DFT results

A (11-20) slab of KHS (space group R3m) (7.4 Å thick layer) was studied in r2SCAN, where its surface energy σ equals 0.25 J/m^2.
Within r2SCAN, the (100) surface of CaIr2SiGe (space group I4mm) (8.2 Å film) is found to have a surface energy σ of 1.79 J/m^2.
A (101) slab of V5Se4 (space group I4/m) (12.3 Å thick layer) was studied in PBEsol, where its surface energy σ equals 1.52 J/m^2.
A (100) slab of Ta7Nb (space group I4/mmm) (7.0 Å thick layer) was studied in PBEsol, where its surface energy σ equals 2.57 J/m^2.